We ran r2SCAN on a Zn atom (bonded to 4 O at 1.94 to 2.11 Å) in amorphous gallium zinc oxide with an atomic Ga:Zn ratio of 1:5 (quenched sample no. 6, free of defects) (remark: such values missed their lab check; a learned potential made the glass) and found that its ⁶⁷Zn C_Q is -18.7 MHz and its EFG asymmetry parameter η is 0.76.
When a Zn atom (neighbours O at 1.87, 1.89 and 1.89 Å; nearest metal Zn at 2.86 Å; 2.53 Å from the defect) at an O vacancy (charge +2; the missing O was bonded to 1 In and 3 Zn; nearest metals Zn at 2.4 Å, Zn at 2.5 Å, Zn at 2.7 Å, Zn at 3.1 Å and In at 3.1 Å) in amorphous indium zinc oxide with an atomic In:Zn ratio of 1:5 is calculated with r2SCAN (remark: such values missed their lab check; a learned potential made the glass; includes a lasting rearrangement of the glass), the ⁶⁷Zn C_Q is 56.2 MHz and the EFG asymmetry parameter η is 0.11.